Simulation summary

We ran r2SCAN+SOC on ordered In0.4Al0.6P0.4As0.6(100) surface (C2) (9.1 Å thick) and found that its ionisation energy is 4.80 eV.
We ran optB88-vdW on Ba2Cu2Cd2S5(100) surface (C2/m) (13.2 Å thick) and found that its ionisation energy is 3.86 eV.
When KScS2(11-20) surface (R-3m) (7.6 Å thick) is calculated with HISS, the ionisation energy is 5.66 eV.
When a (001) film of MgAs2 (about 8 Å thick, with Sb for the outermost As) is calculated with hybrid DFT (HSE06), the ionisation energy is 4.77 eV.
When SnHg3Se4(100) surface (I-42m) (12.5 Å thick) is calculated with DFT (r2SCAN), the ionisation energy is 5.02 eV.
We ran optB86b-vdW on SnS(001) surface (P4/nmm) (23.0 Å thick) and found that its ionisation energy is 4.36 eV. Measurements on SnS (Pnma) find an ionisation energy of 4.71 eV (single crystal, 300 K, XPS).
When a two-dimensional crystal of MgAl2Se4 is calculated with hybrid DFT (HSE06), the ionisation energy is 5.52 eV.
We ran LAK on a sheet of Pb2CdO2Cl2 (C2/m) (2 layers) and found that its ionisation energy is 5.97 eV.
When BaNd2CoO5(100) surface (Immm) (3.7 Å thick) is calculated with PBEsol+U, the ionisation energy is 2.96 eV.
We ran DFT (r2SCAN) on Sc5AlN6(010) surface (Cmmm) (19.8 Å thick) and found that its ionisation energy is 3.45 eV.
When ordered Mg0.2Cd0.4Hg0.4S(100) surface (I-4m2) (4.1 Å thick) is calculated with DFT (PBEsol), the ionisation energy is 5.84 eV.
We ran DFT (PBEsol) on KNaMoO2F4(100) surface (P4/nmm) (12.0 Å thick) (remark: doubtful: the cells may differ in a second way, such as a distortion that only some of them made, so their differences needn't come from the stated change) and found that its ionisation energy is 7.06 eV.
When Rb2VF2Br4(101) surface (I4/mmm) (11.6 Å thick) is calculated with LDA+U, the ionisation energy is 6.41 eV.
When a two-dimensional crystal of GeO (Pca21) (1-layer) is calculated with LAK, the ionisation energy is 6.13 eV.
When a neutral Se vacancy (site 1 of 3) in a sheet of WMoSSe3 (36-atom cell) is calculated with DFT (r2SCAN) (remark: doubtful), the ionisation energy is 5.74 eV.
When the (311) surface of CaF2 (Fm-3m) (9.8 Å film) is calculated with r2SCAN+rVV10, the ionisation energy is 7.77 eV. As measured, CaF2 (Fm-3m) has an ionisation energy of 11.96 eV (printed as work function, counted from valence band top).